First-principles data

According to revPBE, triclinic Ag₂Mo₂O₇ (remark: it relaxed far from the starting structure) has a static dielectric constant of 5. Experiment gives it a static permittivity of 13.3 (ceramic, microwave frequency, sintered at 460 °C).

According to r2SCAN, BaO₅Sm₂Zn (#62) has a static dielectric constant of 22. As measured, it has a static permittivity of 18.5 (ceramic, microwave frequency (GHz)).

According to r2SCAN0, α-GaTe has a static dielectric constant of 9. Experiment gives it a static permittivity of 9.66 (monoclinic, in the basal plane).

At the HSE06 level, diopside (CaMgO₆Si₂) shows a static dielectric constant of 8. Measurements on CaMgO6Si2 (C2/c) find a static permittivity of 7.16 (diopside, 60 Hz, 250 mesh powder in liquid, powder in dielectric liquid).

According to PBEsol, Cr₂O₃ (#167) has a static dielectric constant of 16. Experimentally, it has a static permittivity of 13.3.

According to HSE06, triclinic MoO₄Zn has a static dielectric constant of 9. As measured, it has a static permittivity of 8.67 (ceramic, microwave frequency).

At the PBE level, zinc-blende CSi shows a static dielectric constant of 10. As measured, it has a static permittivity of 9.7 (3C, 300 K).

According to HSEsol, Sr2CuO2Br2 (I4/mmm) has a static dielectric constant of 8.

At the r2SCANh level, double perovskite Ba₂MgO₆W (#225) shows a static dielectric constant of 20. Experimentally, it has a static permittivity of 19 (complex perovskite, at microwave frequency).

At the RPBE level, magnesite (CMgO₃) (#167) shows a static dielectric constant of 8. In experiments on it, the static permittivity is 8.1 (291 K, at 200 kHz).

According to HSEsol, CaO₄W (#88) has a static dielectric constant of 10. As measured, it has a static permittivity of 10 (ceramic, microwave frequency).

At the BLYP level, rutile MnF2 (P42/mnm) shows a static dielectric constant of 9.